rev-vdW-DF2 predicts that Al(hfac)I2 adsorbed on Al/Cu-terminated θ-CuAl2(101) (hfac: hexafluoroacetylacetonate) (remark: this method missed its lab check on binding energies; some starts fell apart, so it may be short-lived) has a harmonic free energy of adsorption at 10 Pa and 200 °C of -0.42 eV, a harmonic free energy of adsorption at 10 Pa and 300 °C of -0.11 eV and a harmonic free energy of adsorption at 10 Pa and 400 °C of 0.19 eV.
rev-vdW-DF2 predicts that MoO2I adsorbed on Mo(111) (remark: this method missed its lab check on binding energies; a pose with a barely broken bond is lower; some starts fell apart, so it may be short-lived) has a harmonic free energy of adsorption at 10 Pa and 200 °C of -5.56 eV, a harmonic free energy of adsorption at 10 Pa and 300 °C of -5.25 eV and a harmonic free energy of adsorption at 10 Pa and 400 °C of -4.94 eV.
rev-vdW-DF2 predicts that CF₂C(OH)CHC(CF₃)OH* on Al/Cu-terminated η2-CuAl(001), Miller indices in the b < c < a setting (remark: this method missed its lab check on binding energies) has a harmonic free energy of adsorption at 10 Pa and 200 °C of -0.84 eV, a harmonic free energy of adsorption at 10 Pa and 300 °C of -0.51 eV and a harmonic free energy of adsorption at 10 Pa and 400 °C of -0.19 eV.
rev-vdW-DF2 predicts that Al(CH₂CHCH₂)Cl₂ adsorbed on the Al-terminated Ni₂Al₃(10-11) surface (remark: this method missed its lab check on binding energies) has a harmonic free energy of adsorption at 10 Pa and 200 °C of -1.32 eV, a harmonic free energy of adsorption at 10 Pa and 300 °C of -1.01 eV and a harmonic free energy of adsorption at 10 Pa and 400 °C of -0.70 eV.
optB88-vdW//rev-vdW-DF2 gives AlF₂I adsorbate on D0₂₃-type ZrAl₃(110), Al termination (remark: the same calculation in rev-vdW-DF2 missed its lab check on binding energies) a harmonic free energy of adsorption at 10 Pa and 200 °C of -1.07 eV, a harmonic free energy of adsorption at 10 Pa and 300 °C of -0.79 eV and a harmonic free energy of adsorption at 10 Pa and 400 °C of -0.52 eV.
RPBE//rev-vdW-DF2 predicts that HCN on Rh(100) (remark: the same calculation in rev-vdW-DF2 missed its lab check on binding energies) has a harmonic free energy of adsorption at 10 Pa and 200 °C of -0.15 eV, a harmonic free energy of adsorption at 10 Pa and 300 °C of 0.10 eV and a harmonic free energy of adsorption at 10 Pa and 400 °C of 0.36 eV.